According to r²SCAN, interstitial C at the asymmetric 35.4° grain boundary (1 -4 1)/(-11 -4 5) (Σ27) in fcc Rh (site ranked 16 of 129 from the most stable by a learned potential, 1.09 solute atoms per nm²) (remark: not checked against measurements) has a ΔE_seg (reference: solute at its most stable site in bulk Rh, negative = favourable) of -0.71 eV.